DFT results

the aqueous equilibrium [Fe(H2O)6]³⁺ + CH5N ⇌ [Fe(CH5N)(H2O)5]³⁺ + H2O, ligand, in any protonation state: methylamine by ωB97M-V/C-PCM//B3LYP-D4 with no outer waters (remark: the same calculation in ωB97M-V/SMD missed its lab check) → decadic logarithm of the complexation constant at 25 °C 8.2
reaction [Cu(NH3)3(H2O)]⁺ + NH3 ⇌ [Cu(NH3)4]⁺ + H2O in aqueous solution by r²SCAN-D4/SMD//B3LYP-D4 with 12 explicit outer waters (remark: the same calculation in ωB97M-V/SMD missed its lab check; the method's mean absolute error on like measurements is 1.9 log units) → decadic logarithm of the complexation constant at 25 °C 0.2
aqueous ligand substitution [AuI(H2O)] + I⁻ → [AuI2]⁻ + H2O by ωB97M-V/SMD//B3LYP-D4 with 12 explicit outer waters (remark: this method missed its lab check; the method's mean absolute error on like measurements is 1.8 log units) → decadic logarithm of the complexation constant at 25 °C 10.4, standard Gibbs energy of reaction (Δ_rG°) at 25 °C -59.2 kJ/mol
aqueous-phase complex formation equilibrium [In(H2O)6]³⁺ + CH2N5⁻ ⇄ [In(CH3N5)(OH)(H2O)4]²⁺ + H2O, ligand, in any protonation state: 5-aminotetrazolate by ωB97M-V/SMD//B3LYP-D4 with 12 explicit outer waters (remark: this method missed its lab check; the method's mean absolute error on like measurements is 1.8 log units) → decadic logarithm of the complexation constant at 25 °C 5.3, standard Gibbs energy of reaction (Δ_rG°) at 25 °C -30.2 kJ/mol
[Pb(NH3)3(H2O)2]²⁺(aq) + NH3(aq) ⇌ [Pb(NH3)4(H2O)]²⁺(aq) + H2O by ωB97M-V/SMD//B3LYP-D4 with no outer waters (remark: this method missed its lab check; the method's mean absolute error on like measurements is 8.1 log units) → decadic logarithm of the complexation constant at 25 °C 0.4, standard Gibbs energy of reaction (Δ_rG°) at 25 °C -2.4 kJ/mol
solution-phase equilibrium C2H8N2 + [Mn(H2O)6]²⁺ ⇌ [Mn(C2H8N2)(H2O)4]²⁺ + 2 H2O (solvent: water), ligand, in any protonation state: ethylenediamine by r²SCAN-D4/SMD//B3LYP-D4 with no outer waters (remark: the same calculation in ωB97M-V/SMD missed its lab check; the method's mean absolute error on like measurements is 8.8 log units) → decadic logarithm of the complexation constant at 25 °C 8.5
[Ni(H2O)6]²⁺ + C7H5O2⁻ = [Ni(C7H5O2)(H2O)5]⁺ + H2O (aqueous), ligand, in any protonation state: benzoate by r²SCAN-D4/SMD//B3LYP-D4 with 12 explicit outer waters (remark: the same calculation in ωB97M-V/SMD missed its lab check; the method's mean absolute error on like measurements is 1.9 log units) → decadic logarithm of the complexation constant at 25 °C 4.7
[Cu(H2O)4]⁺(aq) + C2H8N2(aq) ⇌ [Cu(C2H8N2)(H2O)]⁺(aq) + 3 H2O, ligand, in any protonation state: ethylenediamine by ωB97M-V/C-PCM//B3LYP-D4 with no outer waters (remark: the same calculation in ωB97M-V/SMD missed its lab check) → decadic logarithm of the complexation constant at 25 °C 12.9